First-principles data

CsCaP (P4/nmm) | r2SCAN+D4 (remark: without LO-TO splitting) | highest optical phonon frequency at Γ 247 cm-1
TiAuZn₂ (P4/mmm) | DFT-PBEsol (remark: without LO-TO splitting) | highest optical phonon frequency at Γ 261 cm-1
Zn₃GeN (Pm-3m) | PET-MAD-S 1.6 (machine-learned potential) (remark: without LO-TO splitting) | highest optical phonon frequency at Γ 420 cm-1
ScSi₂NbO₈ (I-4m2) | DFT-PBEsol (remark: without LO-TO splitting) | highest optical phonon frequency at Γ 1030 cm-1
Tl3Ga3SeS2Te3 (P1), at 2 GPa | rVV10 (remark: without LO-TO splitting) | highest optical phonon frequency at Γ 315 cm-1
CaAg₂Zn₂ (I4/mmm) | DFT (LDA) (remark: without LO-TO splitting) | highest optical phonon frequency at Γ 251 cm-1
Na3TeO3F3 (R3) | DFT (r2SCAN) (remark: without LO-TO splitting) | highest optical phonon frequency at Γ 789 cm-1
In₃Ga₂AlSb₆ (Pmm2) | DFT (r2SCAN) (remark: without LO-TO splitting) | highest optical phonon frequency at Γ 316 cm-1
HfSeTe (P3m1), uniaxially strained by +1.2% along [11-20] | r2SCAN+D3(BJ) (remark: without LO-TO splitting) | highest optical phonon frequency at Γ 212 cm-1
CoGaF₆ (R-3) | DFT (r2SCAN) (remark: without LO-TO splitting) | highest optical phonon frequency at Γ 641 cm-1
MgZr₃N (Pmmm), -3.6% biaxial strain parallel to (100) | hybrid DFT (HSE06) (remark: without LO-TO splitting) | highest optical phonon frequency at Γ 683 cm-1
In₂Se₅S (P1), uniaxially strained by +1% along [001] | HSE06+D3(BJ) (remark: without LO-TO splitting) | highest optical phonon frequency at Γ 310 cm-1
NbRh₂Pd (P4/mmm) | DFT-PBEsol (remark: without LO-TO splitting) | highest optical phonon frequency at Γ 220 cm-1
CdSb₂ (I4₁22) | HSE12s (remark: without LO-TO splitting) | highest optical phonon frequency at Γ 184 cm-1
KLa₂NbO₆ (C2/m), under biaxial strain of +3% in the (010) plane, other dimensions fixed | DFT-PBEsol (remark: without LO-TO splitting) | highest optical phonon frequency at Γ 760 cm-1
Hf3TiRh4P4 (P-43m), on the lattice of Hf3TiRh4As4 | hybrid DFT (HSE06) (remark: without LO-TO splitting) | highest optical phonon frequency at Γ 289 cm-1
WV (Pm-3m) | HSEsol (remark: without LO-TO splitting) | highest optical phonon frequency at Γ 297 cm-1
CdHg4STe4 (Imm2) | DFT-PBEsol (remark: without LO-TO splitting) | highest optical phonon frequency at Γ 230 cm-1
Ti2Au3 (P4/nmm) | DFT-PBEsol (remark: without LO-TO splitting) | highest optical phonon frequency at Γ 289 cm-1
TiRu₃ (Pm-3m) | hybrid DFT (HSE06) (remark: without LO-TO splitting) | highest optical phonon frequency at Γ 226 cm-1
TiPdGe (F-43m), +1.5% biaxial strain parallel to (110) | DFT (r2SCAN) (remark: without LO-TO splitting) | highest optical phonon frequency at Γ 244 cm-1
Co₂Fe (C2/c), uniaxially strained by +2.4% along [010] | EAM (force field) (remark: without LO-TO splitting) | highest optical phonon frequency at Γ 308 cm-1
CdAgCl₃ (P-31m) | DFT-PBEsol (remark: without LO-TO splitting) | highest optical phonon frequency at Γ 252 cm-1
BaSrLaRuO₆ (R3) | DFT-PBEsol (remark: not the ground state; without LO-TO splitting) | highest optical phonon frequency at Γ 719 cm-1